individual Y atom on the (111) surface of Ni by RPBE → nearest-neighbour distance to Ni at the saddle point for the most facile hop 2.46 Å, saddle-point height over the outermost atom of the clean surface, lowest-energy hopping path 2.02 Å, Bader charge at the saddle point of the lowest-barrier hop 1.33 e, magnitude of the adatom's Hirshfeld spin moment at the transition state of the lowest-barrier hop 0.18 Bohr magnetons